{"compound": "GeSe", "space_group": "Cmcm, No. 63", "method": "r2SCAN+rVV10", "interlayer spacing in the crystal [Å]": 5.65, "shortest interatomic distance between layers [Å]": 3.74}
{"compound": "MgMoO4", "space_group": "C2/c, No. 15", "method": "r2SCAN+rVV10", "interlayer spacing in the crystal [Å]": 6.01, "shortest interatomic distance between layers [Å]": 2.85}
{"compound": "Sr5C4S", "space_group": "Cm, No. 8", "method": "r2SCAN+rVV10", "interlayer spacing in the crystal [Å]": 11.08, "shortest interatomic distance between layers [Å]": 4.33}
{"compound": "Y(NO3)3", "space_group": "P21/c, No. 14", "method": "r2SCAN+rVV10", "interlayer spacing in the crystal [Å]": 10.86, "shortest interatomic distance between layers [Å]": 2.91}
{"compound": "Ba6IrAu", "space_group": "C2/m", "method": "r2SCAN+rVV10", "interlayer spacing in the crystal [Å]": 6.82, "shortest interatomic distance between layers [Å]": 4.67}
{"compound": "Cu2CrTe4", "space_group": "I-42m, No. 121", "method": "r2SCAN+rVV10", "interlayer spacing in the crystal [Å]": 5.81, "shortest interatomic distance between layers [Å]": 3.79}
{"compound": "Ca(NH3)2(BH4)2", "space_group": "Pbcn, No. 60", "method": "r2SCAN+rVV10", "interlayer spacing in the crystal [Å]": 6.02, "shortest interatomic distance between layers [Å]": 2.25}
{"compound": "MgGeS3", "space_group": "P21/c", "method": "r2SCAN+rVV10", "interlayer spacing in the crystal [Å]": 8.52, "shortest interatomic distance between layers [Å]": 3.61}
{"compound": "C12H12CdN12", "space_group": "P-1, No. 2", "method": "r2SCAN+rVV10", "interlayer spacing in the crystal [Å]": 4.36, "shortest interatomic distance between layers [Å]": 2.35}
{"compound": "LuScS2Cl2", "space_group": "Pmm2", "method": "r2SCAN+rVV10", "interlayer spacing in the crystal [Å]": 7.41, "shortest interatomic distance between layers [Å]": 3.69}
{"compound": "C3H5LiO2", "space_group": "P21/c, No. 14", "method": "r2SCAN+rVV10", "interlayer spacing in the crystal [Å]": 9.44, "shortest interatomic distance between layers [Å]": 2.44}
{"compound": "C8H6AgN3O2", "space_group": "P21/c", "method": "r2SCAN+rVV10", "interlayer spacing in the crystal [Å]": 11.35, "shortest interatomic distance between layers [Å]": 2.27}